Simulation summary

orthorhombic IrMoO5 in Amm2, -0.8% biaxial strain parallel to (001); DFT (PBEsol); energy relative to the unstrained structure: 3.259 meV atom⁻¹; mean biaxial stress (tension positive): -4.781 GPa
hexagonal Mn5Ga3 in P63/mcm; DFT (PBEsol); total magnetic moment per atom: 1.73 μB per atom
orthorhombic Cu3TaSe2Te2 in Cmm2; DFT (PBEsol); cell volume per atom: 23.6 Å³ per atom
tetragonal InGa2ScN4 in P-42m; SevenNet-0 (machine-learned potential); c44: 80.53 GPa